Within rev-vdW-DF2, Mg6RhAg (I4/mmm) (remark: doubtful: it includes the strain energy of another functional's geometry) is found to have a formation energy of -0.2 eV per atom.